Computed values

Q: What does r2SCAN meta-GGA give for a Ga-on-Hg substitution in ordered Mg$_{0.75}$Hg$_{0.25}$Te [P-43m, cubic] (1 in every 4 substituted)?
A: The M$_{tot}$ per cell is 0.926 μB and the largest local spin magnetic moment μ$_{spin}$ is 0.210 μB.

Task: estimate the r2SCAN meta-GGA result for a (1 0 0) slab of ScSnTe [P4/nmm, tetragonal] (slab thickness = 10.1 Å).
Answer: average nearest-neighbour interatomic distance 2.906 angstrom, film thickness measured between the outermost atomic centers 8.490 angstrom and shortest interatomic distance 2.819 angstrom

Task: estimate the DFT (PBEsol) result for Hf3Zr3CoAl2 [P-62m].
Answer: near-Fermi-level density of states (DOS, window half-width ≈ 0.4 eV) 0.970 states/eV per atom

Q: What does DFT (PBEsol) give for Pt6Zn8Al [R-3]?
A: The near-Fermi-level density of states (DOS, window half-width ≈ 0.4 eV) is 0.382 states/eV per atom.

Q: What does HSE06 hybrid DFT give for AsCuGa2Se2 (010) [Cmc21] (6.8 Å film)?
A: The theoretical band gap is 1.86 eV.

Task: estimate the r2SCAN+rVV10 result for a (1 1 0) slab of Al$_{7}$Ti$_{3}$ [C2/m, monoclinic] (slab thickness = 3.7 Å).
Answer: work function 4.27 eV

Task: estimate the SevenNet-0 (machine-learned potential) result for O$_{5}$RbSr$_{2}$Ta [Immm, orthorhombic].
Answer: average volume per atom 16.5 Å³ per atom

Q: What does MS1 give for a neutral Sb vacancy (8-fold site) in MnSb$_{2}$Yb [P4/nmm, tetragonal] (32-site supercell) (remark: 4f levels left out)?
A: The theoretical HOMO-LUMO energy gap ΔE$_{HL}$ is 0.000 eV.

Task: estimate the SevenNet-0 (machine-learned potential) result for Co$_{10}$CuNi [P3m1, trigonal].
Answer: incompressibility 148 GPa

Task: estimate the DFT-LDA result for NiPtSi$_{4}$ [P4/mmm, tetragonal].
Answer: near-Fermi-level density of states (DOS, window half-width ≈ 0.4 eV) 0.298 states/eV per atom

Q: What does r2SCAN+SOC give for the (11-20) surface of La2IrAg [R-3m] (4.2 Å film)?
A: The work function is 3.01 eV.

Task: estimate the r2SCAN+D3(BJ)-ATM result for a (1 0 0) slab of AlSr$_{6}$Zn$_{5}$ [Cmmm, orthorhombic] (slab thickness = 8.1 Å).
Answer: work function 2.83 eV

Task: estimate the optPBE-vdW result for the neutral Ge self-interstitial in Ge$_{4}$IrPt$_{3}$Sr$_{2}$ [P-4m2, tetragonal] (30-atom simulation cell, with respect to the elemental phases) (remark: doubtful: it includes the strain energy of another functional's geometry).
Answer: ΔE$_{f}$ 3.38 eV

Task: estimate the vdW-DF2 result for AsBiPSb [P1, triclinic] (remark: doubtful: it includes the strain energy of another functional's geometry).
Answer: alloy formation enthalpy from the Pm parent compounds BiSbAs$_{2}$ and BiSbP$_{2}$ 2.106 meV atom⁻¹

Task: estimate the HSE06 hybrid DFT result for a neutral S vacancy (next to 3 Zr) in a sheet of ordered Zr$_{0.75}$Ti$_{0.25}$S$_{2}$ (36-site supercell) (remark: doubtful: a hybrid seldom loses a moment, so this one has probably kept a false state from its start).
Answer: theoretical width of the largest electronic gap close to E$_{F}$ 1.293 eV, M$_{tot}$ per cell 0.000 μB and largest local spin magnetic moment μ$_{spin}$ 0.584 μB

Q: What does vdW-DF2 give for a Ge-on-Si substitution (site 1 of 4) in Ni$_{3}$Si$_{8}$Ti [R-3m, rhombohedral] (doped with 12.5% germanium)?
A: The near-Fermi-level density of states (DOS, window half-width ≈ 0.4 eV) is 0.471 states/eV per atom.